Computed values

1. Mo3 Ru1 [No. 223]: DFT-PBEsol volume 15.0 Å³/atom
2. ordered In$_{0.8}$Ga$_{0.2}$P$_{0.6}$Sb$_{0.4}$ [No. 160], biaxial ε$_∥$ = +1.6%, (11$\bar{2}$0) plane: SOGGA volume 28.0 Å³/atom